According to r2SCAN, orthorhombic Ti3Pd3GeSi2 [Imm2] has a volume of 16.9 A^3/atom.